{"compound": "CdTaVO6", "space_group": "P-1, triclinic", "system": "P-1 site ordering, fraction of unlike pairs = 33%", "method": "GGA-PBEsol", "density [g/cm³]": 6.382, "mean distance to the nearest neighbour [Å]": 1.837, "lattice constant a [Å]": 5.223, "lattice constant b [Å]": 6.945, "lattice constant c [Å]": 7.325}
{"compound": "Ca2H3NO6", "space_group": "P-62m, hexagonal", "method": "GW (G₀W₀@PBE)", "theoretical band gap [eV]": 6.28}
{"compound": "platinum", "method": "GGA-PBE", "bulk modulus [GPa]": 249, "experiment": "bulk modulus 278.3 GPa (300 K)"}
{"compound": "Ta3IrO8", "space_group": "P2/m, monoclinic", "method": "PET-OMat-S (machine-learned potential)", "remark": "without LO-TO splitting", "highest zone-center phonon [cm-1]": 716}
{"compound": "Mn2PBiS6", "system": "2D sheet", "method": "LDA", "theoretical band gap [eV]": 0.00}
{"compound": "Rb2AgInCl6 double perovskite", "method": "PET-OMAD-S (machine-learned potential)", "volume [Å³/atom]": 27.4}
{"compound": "ordered Ge0.125Si0.875C", "space_group": "R3m, rhombohedral", "method": "GGA-PBEsol", "hole mass (harmonic mean over directions) [m_e]": 0.650}
{"compound": "ordered Hg0.5Mg0.5S", "space_group": "P3m1, trigonal", "method": "rSCAN", "hole mass (harmonic mean over directions) [m_e]": 0.407}
{"compound": "HfTaV4", "space_group": "R-3m, rhombohedral", "system": "biaxial ε∥ = -4.5%, (11-20) plane", "method": "PET-MAD-S 1.6 (machine-learned potential)", "energy relative to the unstrained cell [meV/atom]": 43.22, "mean in-plane stress, positive in tension [GPa]": -10.52}
{"compound": "MoNbSe4", "space_group": "P-6m2, hexagonal", "method": "GFN1-xTB (tight binding)", "density of states within about 0.2 eV of the Fermi level [states/eV per atom]": 0.806}
{"compound": "wurtzite BeSe", "space_group": "P63mc", "method": "HSE", "theoretical smallest direct gap [eV]": 5.061, "experiment": "BeSe (zincblende, F-43m): smallest direct gap 5.5 eV (direct gap at zone centre)"}
{"compound": "ordered Sn0.5Ge0.5O2", "space_group": "Cmmm, orthorhombic", "system": "[010] axis strained uniaxially by +2.4%", "method": "GGA-PBE", "remark": "without LO-TO splitting", "highest zone-center phonon [cm-1]": 721}